First-principles data

| compound | space group | theory | bulk modulus K [GPa] |
|---|---|---|---|
| Dy2Ir2Sn | C2/c, no. 15 | r2SCAN meta-GGA | 123 |
| Ba3AlP3 | Cmce, no. 64 | r²SCAN+rVV10 | 45 |
| AgAlSnSe4 | I-4, no. 82 | r²SCAN+rVV10 | 34 |
| Sc2NiAs | Amm2, no. 38 | r²SCAN+rVV10 | 113 |